First-principles data

compound  symmetry  case  theory  energy cost of the most favourable interchange of one arsenic atom and one indium atom [eV]
InAsTe  Pnma  elements: As and In  r2SCAN+rVV10  1.48